## wurtzite GaN (space group P63mc), Si on Ga's site next to a vacancy of Ga, charge +1, spin 3/2, about C1 symmetry, nucleus: Ga with 4 N at 1.93 to 1.94 Å, 1.94 Å from the atom with the most spin
r²SCAN on HSE06 geometries results
remark: a state with opposed spins is lower; the ground state is unsure; the isotropic part lacks core polarization; in a test radical the isotropic part was over 25% off the all-electron value
A_iso(⁶⁹Ga): -34.5 MHz
Ga-69 dipolar hyperfine constant A_dip (A∥ = A_iso + 2A_dip): 1.03 MHz

## β-Ga₂O₃, pair made of substitutional N on the O site and interstitial H, charge +1, spin 1/2, on the O site with 3 Ga at a mean 1.87 Å, about C1 symmetry, nucleus: Ga with 4 O at 1.81 to 1.88 Å, 3.4 Å from the atom with the most spin
r²SCAN on HSE06 geometries results
remark: this charge is never the stable one; the isotropic part lacks core polarization; in a test radical the isotropic part was over 25% off the all-electron value
A_iso(⁶⁹Ga): -8.28 MHz
Ga-69 dipolar hyperfine constant A_dip (A∥ = A_iso + 2A_dip): 0.42 MHz